First-principles data

Li2FeS2 [P3m1] | r2SCAN+rVV10 | ΔE_f: -1.05 eV per atom